Computed values

crystal & system & functional & remark & result \\
\hline
MoCl₄ on Al-precovered Mo(321) (5.4 Al/nm²) & 1.11 nm² cell & rev-vdW-DF2 & it may split as it lands & net atoms-in-molecules (AIM) charge of the adsorbate -1.86 e; Δφ on adsorption 0.19 eV; maximum harmonic vibrational wavenumber of the adsorbate 295 cm-1 \\
SiCH₃ on Si-terminated TaSi₂(101̄2) with 11.8 preadsorbed Si atoms per nm² & 1.53 nm² cell & rev-vdW-DF2 & the surface itself rearranges & net atoms-in-molecules (AIM) charge of the adsorbate 0.20 e; Δφ on adsorption -0.40 eV; maximum harmonic vibrational wavenumber of the adsorbate 3026 cm-1 \\
CH₂OH* on Rh(111) at an acac precoverage of 1.9 nm⁻² & 1.57 nm² cell, acac: acetylacetonate & rev-vdW-DF2 & - & net atoms-in-molecules (AIM) charge of the adsorbate 0.00 e; Δφ on adsorption -0.06 eV; maximum harmonic vibrational wavenumber of the adsorbate 3132 cm-1 \\
MoF₆ adsorbed on fluorinated bixbyite Y₂O₃(111) with 3.1 bridging F per nm² & coverage 0.52 per nm², intact & r2SCAN+rVV10 & partly dissociated, with a bond stretched by over 18%; a bond of the surface opens & net QTAIM charge of the adsorbate -0.82 e; adsorption-induced vacuum level shift 0.54 eV \\